First-principles data

PBEsol predicts that Fe1 In3 Ir4 O14 [R-3m, rhombohedral] (remark: doubtful: the cell and its end members may not have kept one structure) has an alloy formation enthalpy from the Fd-3m parent compounds In2Ir2O7 and Fe2Ir2O7 of -12.49 meV/atom.